DFT results

Compound & Symmetry & Case & Functional & Remark & Result \\
\hline
Mg$_2$H$_2$O$_3$ & P$\bar{3}$m1 & -3% uniaxial strain along [11-20], other dimensions held & DD-r²SCANH & - & calculated direct gap E$_g$,dir 8.250 eV \\
MgGeBi$_2$ & I$\bar{4}$2d & - & vdW-DF & - & enthalpy of formation 0.02 eV atom⁻¹ \\
Ba3SrAg4S6 & Cm & - & PET-OMAD-S (machine-learned potential) & - & lowest zone-centre optic mode frequency (negative when imaginary) 41.82 cm^-1 \\
SbS$_2$ & C2/m & +0.5% biaxial strain in the (001) plane & DD-r²SCANH & - & calculated band gap 1.36 eV \\
MgWS4 & P2/c & -1.5% biaxial strain in the (100) plane & BLYP & - & energy relative to the unstrained structure 3.178 meV atom⁻¹; mean in-plane stress (negative in compression) -1.558 GPa \\
Pb$_2$Mg$_2$S$_3$Se & R$\bar{3}$m & - & AM05 & - & electron effective mass 0.34 m_0 \\
TiAl$_2$Si & I4/mmm & - & TM & - & basal-plane resistivity scaling figure of merit (ρ$_{0λ}$) 15.49 10⁻¹⁶ Ω m²; ρ$_{0λ}$ along c 14.87 10⁻¹⁶ Ω m² \\
BaCaAs$_2$ & P$\bar{6}$m2 & -1% uniaxial strain along [1-100] & GGA-PBEsol & - & atomic volume 30.3 Å3/atom \\
BaSrMg$_4$ & Imm2 & on the lattice of BaSrAl4 & GGA-PBEsol & - & total EPC strength λ 0.499; electronic mean free path at room temperature 3.992 nm \\
rhombohedral MoS$_2$ & - & +1.5% uniaxial strain along [11-20] & LDA & - & energy relative to the unstrained structure 2.435 meV atom⁻¹; applied uniaxial stress (σ > 0 for tension) 3.153 GPa \\
MoPt$_3$ & Pmmn & - & AM05 & doubtful: it includes the strain energy of another functional's geometry & enthalpy of formation -0.31 eV atom⁻¹ \\
Ti$_3$Ru$_4$Cu & R$\bar{3}$m & - & PET-MAD-S 1.6 (machine-learned potential) & without LO-TO splitting & ω$_{max}$(Γ) 279 cm^-1 \\